DFT results

| Crystal | Space group | System | Method | Remark | Result |
|---|---|---|---|---|---|
| NbMo3C2N2 | P3m1 | O substituting for N (next to 3 Mo and 3 Nb), under +1.2% of biaxial strain in the (0001) plane, 1 in 8 | GGA-PBE | - | lattice constant a 2.945 Å; lattice constant c 11.42 Å; mean distance from the doped site to its 6 nearest neighbours 2.274 Å; change in volume per atom 0.189 % |
| CaPd2Si2 | I4/mmm | (100) surface, 8.3 Å film | LDA | - | work function 4.08 eV |
| AlGaO3 | R3c | (11-20) surface, 9.7 Å film | GGA-PBE | doubtful: it includes the strain energy of another functional's geometry | surface energy 1.75 J/m² |
| Ti3Ta2NbC6 | C2/m | (100) surface, 9.3 Å film | GGA-PBE | - | surface energy 3.54 J/m² |
| GeSiCSn | R3m | under -2% of biaxial strain in the (0001) plane (on the ordered crystal's own axes) | optB88-vdW | - | density of states within about 0.4 eV of the Fermi level 0.050 states/eV per atom |
| WMo₂Ti₃Se₁₂ | P-62m, no. 189 | - | PBE+D3(BJ) | doubtful: the average over energy may be far from the value at the Fermi level itself, and can even change the other way | density of states within about 0.4 eV of the Fermi level 0.306 states/eV per atom |
| SnGe₂SiO₈ | Pmmm, no. 47 | - | GGA-PBE | - | hole mass (harmonic mean over directions) 1.547 m_e; highest zone-centre vibration of the computed cell 852.7 cm⁻¹ |
| Al₃BN₄ | - | two-dimensional crystal | GGA-PBEsol | - | ionization potential 5.39 eV |
| Hf₄S₂Se₃Te₃ | P3m1, no. 156 | neutral antisite Te on the Se sublattice (Te_Se) (site 2 of 3), 36-atom supercell | PBE+D3(BJ) | - | density of states within about 0.4 eV of the Fermi level 0.228 states/eV per atom |
| ZnMgO₂ | P-4m2, no. 115 | - | r²SCAN | - | bulk modulus 137 GPa |
| AlGa₂As₃ | P3m1, no. 156 | - | HSE06@PBE | - | theoretical smallest direct gap 1.182 eV |
| zirconium orthosilicate (ZrSiO₄) | Imm2, no. 44 | neutral Si vacancy (V_Si), 36-atom supercell, referenced to the pure elements | RPBE | doubtful: it includes the strain energy of another functional's geometry | defect formation energy 12.64 eV |
| Sn₂GeGa₅ | P3m1, no. 156 | As-on-Ga substitution (As_Ga) (next to 7 Ga), 20% As doping | r²SCAN | - | density of states within about 0.4 eV of the Fermi level 0.341 states/eV per atom |
| Li₄SO₃ | P3m1, no. 156 | - | MACE-MPA-0 (machine-learned potential) | - | energy of formation -1.34 eV per atom |
| MoTaSe₄ | P-6m2, no. 187 | I-on-Se substitution (I_Se) (next to 3 Mo), 1 of 16 replaced | PBE+D3(BJ) | - | density of states within about 0.4 eV of the Fermi level 0.405 states/eV per atom |
| WMoSi4 | C2/m | (100) surface, 11.7 Å film | PET-OMAD-S (machine-learned potential) | - | surface energy 2.43 J/m² |
| Al₅Zn₂ | C2/m, no. 12 | neutral antisite Zn on the Al sublattice (Zn_Al) (next to 10 Al and 2 Zn), 35-atom supercell | GGA-PBE | - | density of states within about 0.4 eV of the Fermi level 0.385 states/eV per atom |
| rock-salt ScSb | Fm-3m | (001) surface, 8.8 Å film | GGA-PBE | - | work function 4.15 eV |
| Ru₃YB₂ | P6/mmm, no. 191 | Hf-on-Y substitution (Hf_Y), 1 of 6 replaced | GGA-PBEsol | - | substitution energy 0.09 eV |
| cadmium tin diarsenide (CdSnAs₂) | R-3m, no. 166 | (11-20) facet, thickness t = 4.0 Å | rSCAN | doubtful: it includes the strain energy of another functional's geometry | surface energy 0.27 J/m² |
| hafnium nitride iodide (HfNI) | R-3m, no. 166 | two-dimensional crystal, N = 2 layers | PBE+D3(BJ) | - | theoretical smallest direct gap 2.134 eV |
| AlInPSb(11-20) | R3m, no. 160 | thickness t = 4.2 Å | GGA-PBE | - | electron affinity 3.63 eV |
| AlGa₃In₄N₈ | Pm, no. 6 | - | GGA-PBE | - | volume 13.7 Å³ per atom |
| ScTiN2 | Pmmn | (010) surface, 8.8 Å film | GGA-PBE | - | mean distance to the nearest neighbour 2.104 Å; distance between the film's outermost nuclei 6.609 Å; shortest distance between two atoms 1.970 Å |